Simulation summary

According to r²SCAN+rVV10, AmAgFr2I6 [Fm-3m] has an abs(m_spin) on Am (SOC) of 5.93 μB and a net μ_spin (SOC) of 5.89 μB per formula unit.
According to r2SCAN, HfInBa2O6 [Fm-3m] has an abs(m_spin) on O (SOC) of 0.17 μB and a net μ_spin (SOC) of 0.99 μB per formula unit.
According to r2SCAN, PbPu2O6 [C2/m] has an abs(m_spin) on Pu (SOC) of 2.42 μB.
According to r²SCAN+U, FeLuPoO6 [P-31c] has an abs(m_spin) on Fe (SOC) of 4.02 μB.
At the r2SCAN level, HfPaNa2Se4 [P2/m] shows an abs(m_spin) on Pa (SOC) of 1.11 μB and an abs(m_spin) on Hf (SOC) of 0.27 μB.
At the r²SCAN+rVV10 level, HfMnSe3 [Ama2] shows an abs(m_spin) on Mn (SOC) of 4.23 μB.
At the r²SCAN+rVV10 level, YYbSe3 [Cmcm] shows an abs(m_spin) on Yb (SOC) of 0.54 μB.
At the r²SCAN+U level, UIn2NaBr6 [R3] shows an abs(m_spin) on U (SOC) of 2.67 μB and a net μ_spin (SOC) of 2.90 μB per formula unit.
At the r2SCAN level, double perovskite OsScSr2O6 shows an abs(m_spin) on Os (SOC) of 1.27 μB.
At the r²SCAN+rVV10 level, Pa3NaRb3Se8 [R-3m] shows an abs(m_spin) on Pa (SOC) of 0.86 μB and a net μ_spin (SOC) of 2.78 μB per formula unit.
At the r2SCAN level, SrCuTe2O6 [C2/c] shows an abs(m_spin) on Cu (SOC) of 0.65 μB.
At the r²SCAN+U level, double perovskite ReFeCa2O6 shows an abs(m_spin) on Fe (SOC) of 3.44 μB, an abs(m_spin) on Re (SOC) of 0.42 μB and a net μ_spin (SOC) of 3.03 μB per formula unit.